Crystal  Space group  System  Method  Remark  Result
AgPdRhO4  Imma, No. 74  -  r²SCAN  -  rms displacement along one axis at 0 K (Ag) 0.043 Å; rms displacement along one axis at 0 K (Pd) 0.030 Å; rms displacement along one axis at 0 K (Rh) 0.030 Å; rms displacement along one axis at 0 K (O) 0.052 Å
Sr2BN2F  Pnma  electrons  HSE06+SOC  -  Seebeck coefficient at 600 K (doping 1e+18 per cm³) -483 μV/K; Seebeck coefficient at 600 K (doping 1e+19 per cm³) -288 μV/K; Seebeck coefficient at 600 K (doping 1e+20 per cm³) -118 μV/K
In4Sb3As  P-43m  at 600 K  r²SCAN+rVV10  -  lattice thermal conductivity 4.6 W/(m K); isotopically pure lattice thermal conductivity 4.6 W/(m K); lattice thermal conductivity in 100 nm grains 2.4 W/(m K); lattice thermal diffusivity 3.7 mm²/s; isochoric heat capacity 1.24 MJ/(m³ K); heat capacity weighted anharmonic linewidth percent of frequency 2.9
PtH2Cl6  C2/c, No. 15  -  r²SCAN+rVV10  -  mean on site force constant (Pt) 414 N/m; mean on site force constant (H) 145 N/m; mean on site force constant (Cl) 133 N/m
LiVSi2O6  C2/c  -  HSE06  -  electronic permittivity 3.09; refractive index 1.76; birefringence 0.056; reflectance below the gap 0.076; electronic polarisability 10.2 Å³ per formula unit
Ba2InO3F  P4/nmm, No. 129  -  r²SCAN  -  isochoric specific heat at 298 K 0.338 J/(g K)
KZnCrF6  P-31c, No. 163  -  r²SCAN+U  without LO-TO splitting  top optical phonon 587 cm-1
DyP5  P21/m, No. 11  absolute temperature 300 K  r²SCAN  -  frequency below which heat is carried (50%) 52 cm-1; frequency below which heat is carried (90%) 134 cm-1